First-principles data

When tetragonal (P42/nmc) HfO2 with Si on 6.25% of the cation sites and Ce on 6.25% of the cation sites (stress-free, one quasi-random Hf28Si2Ce2O64 cell) is calculated with r2SCAN meta-GGA (remark: not checked against measurements; the tetragonal cell is distorted, and is tetragonal only on average), the shortest pseudocubic lattice parameter is 5.060 Å, the intermediate pseudocubic lattice parameter is 5.070 Å and the longest pseudocubic axis is 5.285 Å.
When monoclinic P21/c HfO$_{2}$ with 3.12% cation-site Ca doping and 1.56% of O sites vacant for charge compensation (zero stress, one Hf$_{31}$CaO$_{63}$ special quasirandom structure (SQS)) is calculated with HSE06 hybrid DFT (remark: not checked against measurements), the shortest pseudocubic lattice parameter is 5.137 Å, the intermediate pseudocubic lattice parameter is 5.180 Å and the longest pseudocubic axis is 5.310 Å.
We ran DFT (PBEsol) on polar orthorhombic (Pca21) ZrO2 with Ti on 6.25% of the cation sites (clamped to the polar phase's (111) plane at +2% biaxial strain, in its own lowest orientation, one quasi-random Zr30Ti2O64 cell) (remark: not checked against measurements) and found that its shortest pseudocubic lattice parameter is 5.065 Å, its intermediate pseudocubic lattice parameter is 5.081 Å and its longest pseudocubic axis is 5.310 Å.
When tetragonal (P42/nmc) HfO$_{2}$ with uncompensated O vacancies on 1.56% of the O sites (epitaxially constrained to the polar phase's 0% biaxially strained (111) plane, in its own most stable orientation, Hf$_{32}$O$_{63}$ cell) is calculated with DFT (PBEsol) (remark: not checked against measurements), the shortest pseudocubic lattice parameter is 5.039 Å, the intermediate pseudocubic lattice parameter is 5.040 Å and the longest pseudocubic axis is 5.172 Å.